Computed values

The (010) surface of InGa2N2As (Imm2) (7.3 Å film) was studied in HSE06, where its surface energy equals 0.79 J/m².
a (0 1 0)-oriented SrPdNiGa5 surface (Imm2) (film thickness 7.1 Å) was studied in HSE12s (remark: doubtful: it includes the strain energy of another functional's geometry), where its surface energy equals 1.13 J/m².
Within PET-OMat-S (machine-learned potential), a (1 0 1)-oriented Y3RuAu2 surface (P4/mmm) (film thickness 9.9 Å) is found to have a surface energy of 1.15 J/m².
Within HSEsol, a (1 0 0)-oriented CaPtAl surface (Pnma) (film thickness 7.1 Å) (remark: doubtful: it includes the strain energy of another functional's geometry) is found to have a surface energy of 1.34 J/m².
a (1 0 0)-oriented Nb6NiCu surface (I4/mmm) (film thickness 6.9 Å) was studied in HSE06 (remark: doubtful: it includes the strain energy of another functional's geometry), where its surface energy equals 2.31 J/m².
Within PBEsol, a (0 1 0)-oriented PdSnS surface (Pca21) (film thickness 12.2 Å) is found to have a surface energy of 1.06 J/m².
Within r2SCAN, a (1 0 0)-oriented TiFePt2 surface (I4/mmm) (film thickness 3.8 Å) (remark: doubtful) is found to have a surface energy of 2.36 J/m².
a (1 1 0)-oriented Pt4AuCu surface (P4/mmm) (film thickness 7.8 Å) was studied in r2SCAN+SOC, where its surface energy equals 1.87 J/m².
Within r2SCAN, the (10-10) surface of La3Bi2Se (P-3m1) (11.7 Å film) is found to have a surface energy of 1.25 J/m².
a (10-10)-oriented MgZn2F6 surface (P-31m) (film thickness 13.3 Å) was studied in r2SCAN, where its surface energy equals 0.86 J/m².
a (1 0 0)-oriented TaRh2Zn surface (I4/mmm) (film thickness 8.1 Å) was studied in PET-MAD-S 1.6 (machine-learned potential), where its surface energy equals 2.35 J/m².
a (1 0 1)-oriented Hf5MnSb2 surface (I4/mcm) (film thickness 9.8 Å) was studied in r2SCAN (remark: doubtful: it includes the strain energy of another functional's geometry), where its surface energy equals 1.70 J/m².
Within EAM (force field), a (1 1 0)-oriented Pd5Ni surface (P4/mmm) (film thickness 5.8 Å) is found to have a surface energy of 1.62 J/m².
a (0 1 0)-oriented Pb2Cd2SnSe5 surface (R-3m) (film thickness 8.4 Å) was studied in LAK (remark: doubtful: it includes the strain energy of another functional's geometry), where its surface energy equals 0.15 J/m².
Within r2SCAN+rVV10+SOC, a (11-20)-oriented CuGePS surface (R3m) (film thickness 3.7 Å) (remark: doubtful: it includes the strain energy of another functional's geometry) is found to have a surface energy of 0.67 J/m².
a (1 0 0)-oriented Mg7Sn surface (I4/mmm) (film thickness 4.5 Å) was studied in optB88-vdW (remark: doubtful: it includes the strain energy of another functional's geometry), where its surface energy equals 0.81 J/m².
The (100) surface of BaIrRhSi2 (I-4m2) (4.1 Å film) was studied in BEEF-vdW (remark: doubtful: it includes the strain energy of another functional's geometry), where its surface energy equals 1.35 J/m².
a (1 0 0)-oriented beta-zirconium monosilicide surface (Cmcm) (film thickness 5.6 Å) was studied in HSE06 (remark: doubtful: it includes the strain energy of another functional's geometry), where its surface energy equals 2.48 J/m².
Within HSE06, the (110) surface of Zr4TiC5 (I4/mmm) (4.6 Å film) (remark: doubtful: it includes the strain energy of another functional's geometry) is found to have a surface energy of 1.69 J/m².
a (1 1 0)-oriented Sr3In4Ge2 surface (C2/m) (film thickness 8.6 Å) was studied in PBEsol, where its surface energy equals 0.68 J/m².
a (1 0 0)-oriented SrCuNiF6 surface (C2) (film thickness 8.1 Å) was studied in PBEsol, where its surface energy equals 0.46 J/m².
In the lab, Al (Fm-3m) shows a mean surface energy of 0.98 J/m² (crystal-vapor). Within HISS, the (10-11) surface of aluminum (Al) (R-3m) (film thickness 12.2 Å) (remark: doubtful: it includes the strain energy of another functional's geometry) is found to have a surface energy of 0.90 J/m².
Within PBEsol, a (1 1 0)-oriented ordered Mg0.75Zn0.25Au surface (P4/mmm) (film thickness 11.5 Å) is found to have a surface energy of 0.97 J/m².
Within SevenNet-l3i5 (machine-learned potential), a (11-20)-oriented La2RhPtP2 surface (P-6m2) (film thickness 6.2 Å) is found to have a surface energy of 1.16 J/m².
Within mBEEF, a (1 1 0)-oriented CsIF surface (I4/mmm) (film thickness 12.3 Å) (remark: doubtful: it includes the strain energy of another functional's geometry) is found to have a surface energy of 0.08 J/m².
The (0001) surface of uranium sesquinitride (U2N3) (P-3m1) (film thickness 5.7 Å) was studied in HSE06 (remark: doubtful: it includes the strain energy of another functional's geometry), where its surface energy equals 0.80 J/m².
a (10-10)-oriented Cu11Al surface (P-62m) (film thickness 11.4 Å) was studied in PBEsol, where its surface energy equals 1.94 J/m².
a (1 0 0)-oriented ordered CdS0.5Se0.5 surface (Pmmn) (film thickness 7.8 Å) was studied in LDA (remark: doubtful: it includes the strain energy of another functional's geometry), where its surface energy equals 0.79 J/m².
a (1 0 1)-oriented MgZr4Cu surface (P4/mmm) (film thickness 12.1 Å) was studied in r2SCAN, where its surface energy equals 1.82 J/m².
Within r2SCAN+D3(BJ), a (1 0 0)-oriented RbLiZnO2 surface (I-4m2) (film thickness 5.2 Å) is found to have a surface energy of 1.11 J/m².
Within SCAN, a (1 0 0)-oriented KCO2H surface (Cmcm) (film thickness 5.8 Å) (remark: doubtful: it includes the strain energy of another functional's geometry) is found to have a surface energy of 0.32 J/m².
a (10-11)-oriented hexagonal hafnium diboride surface (film thickness 14.9 Å) was studied in PBEsol, where its surface energy equals 3.29 J/m².